Task: estimate the r2SCAN+U result for AgV(SO<sub>4</sub>)<sub>2</sub> (space group C2/m, No. 12).
Answer: calculated least direct gap 1.16 eV

Task: estimate the r²SCAN result for LaScAu<sub>4</sub>Zn<sub>2</sub> (space group R-3m, No. 166).
Answer: colour CIELAB (L*) 81, colour CIELAB (a*) 2, colour CIELAB (b*) 6 and colour CIELAB (C*) 6